First-principles data

| Formula | System | Functional | Remark | Result |
|---|---|---|---|---|
| 5-layer stack of BN in Ab Bc Cb Ba Ab stacking | atomic planes listed from the bottom, A/B/C for anions and a/b/c for cations | r2SCAN+rVV10 | - | vdW gap d_vdW between layers 1 and 2 from the bottom (atomic plane to atomic plane) 3.278 Å; vdW gap d_vdW between layers 2 and 3 from the bottom (atomic plane to atomic plane) 3.272 Å; vdW gap d_vdW between layers 3 and 4 from the bottom (atomic plane to atomic plane) 3.262 Å; vdW gap d_vdW between layers 4 and 5 from the bottom (atomic plane to atomic plane) 3.288 Å |
| 5-layer stack of GaS in AbbA BccB AbbA BccB AbbA stacking | atomic planes listed from the bottom, A/B/C for anions and a/b/c for cations | r2SCAN+rVV10 | - | vdW gap d_vdW between layers 1 and 2 from the bottom (atomic plane to atomic plane) 3.190 Å; vdW gap d_vdW between layers 2 and 3 from the bottom (atomic plane to atomic plane) 3.179 Å; vdW gap d_vdW between layers 3 and 4 from the bottom (atomic plane to atomic plane) 3.179 Å; vdW gap d_vdW between layers 4 and 5 from the bottom (atomic plane to atomic plane) 3.190 Å |
| a 5-layer stack of MoSe2 in AbA CaC AbA CaC AbA stacking | sites lettered from the bottom, anions in capitals | DFT-LDA | not checked against measurements | vdW gap d_vdW between layers 1 and 2 from the bottom (atomic plane to atomic plane) 3.042 Å; vdW gap d_vdW between layers 2 and 3 from the bottom (atomic plane to atomic plane) 3.049 Å; vdW gap d_vdW between layers 3 and 4 from the bottom (atomic plane to atomic plane) 3.049 Å; vdW gap d_vdW between layers 4 and 5 from the bottom (atomic plane to atomic plane) 3.042 Å |
| 5-layer stack of WS2 in AbA BcB CbC BcB CbC stacking | atomic planes listed from the bottom, A/B/C for anions and a/b/c for cations | rev-vdW-DF2 | not checked against measurements | vdW gap d_vdW between layers 1 and 2 from the bottom (atomic plane to atomic plane) 3.051 Å; vdW gap d_vdW between layers 2 and 3 from the bottom (atomic plane to atomic plane) 3.055 Å; vdW gap d_vdW between layers 3 and 4 from the bottom (atomic plane to atomic plane) 3.055 Å; vdW gap d_vdW between layers 4 and 5 from the bottom (atomic plane to atomic plane) 3.056 Å |
| multilayer WSe2 with 4 layers ordered AbA, BcB, AbA, BaB from the bottom up | atomic planes listed from the bottom, A/B/C for anions and a/b/c for cations | DFT-LDA | not checked against measurements | vdW gap d_vdW between layers 1 and 2 from the bottom (atomic plane to atomic plane) 3.081 Å; vdW gap d_vdW between layers 2 and 3 from the bottom (atomic plane to atomic plane) 3.089 Å; vdW gap d_vdW between layers 3 and 4 from the bottom (atomic plane to atomic plane) 3.065 Å |
| stack of α-In2Se3 (fourfold side down), α-In2Se3 (fourfold side up) and α-In2Se3 (fourfold side down) (bottom to top) in AbBcA BaCcB CaAbC stacking | atomic planes listed from the bottom, A/B/C for anions and a/b/c for cations | DFT-LDA | not checked against measurements | vdW gap d_vdW between layers 1 and 2 from the bottom (atomic plane to atomic plane) 2.785 Å; vdW gap d_vdW between layers 2 and 3 from the bottom (atomic plane to atomic plane) 2.889 Å |
| a stack of WS2, MoS2 and WS2 (bottom to top) in AbA BcB CaC stacking | sites lettered from the bottom, anions in capitals, strained to a common lattice | r2SCAN+rVV10 | not checked against measurements | vdW gap d_vdW between layers 1 and 2 from the bottom (atomic plane to atomic plane) 3.116 Å; vdW gap d_vdW between layers 2 and 3 from the bottom (atomic plane to atomic plane) 3.122 Å |
| few-layer GaSe (3 layers, stacking order AbbA-BccB-CaaC) | atomic planes listed from the bottom, A/B/C for anions and a/b/c for cations | optB86b-vdW | not checked against measurements | vdW gap d_vdW between layers 1 and 2 from the bottom (atomic plane to atomic plane) 3.217 Å; vdW gap d_vdW between layers 2 and 3 from the bottom (atomic plane to atomic plane) 3.217 Å |